Computed values

Formula & Space group & Theory & Remark & Result \\
\hline
Sr-Pt-Au compound Sr2Pt2Au & Immm, #71 & r²SCAN & - & mean Sr Bader volume 18.6 Å^3; mean Pt Bader volume 27.2 Å^3; mean Au Bader volume 27.4 Å^3 \\
Nd3WO6(BO3) & P6_3, #173 & r2SCAN shifted to the HSE06 gap & 4f levels left out & direct absorption onset at α = 1 μm⁻¹ 5.07 eV; calculated absorption onset relative to the band gap 0.18 eV; direct absorption onset at α = 10 μm⁻¹ 5.41 eV; direct optical absorption coefficient α at λ = 589 nm 0.00 per μm; η_max of an ideal 0.5 μm thick solar cell (direct transitions only) 0.0 % \\
Cr2Ti2O7 & C2/m & r2SCAN+U & - & stiffness coefficient c44 36.9 GPa; stiffness coefficient c55 76.6 GPa; stiffness coefficient c66 65.6 GPa; stiffness coefficient c15 -22.0 GPa; stiffness coefficient c25 30.9 GPa; stiffness coefficient c35 -0.1 GPa \\
yttrium aluminum telluride Y4AlTe & Pnma, #62 & r²SCAN & - & E_f -0.64 eV atom⁻¹ \\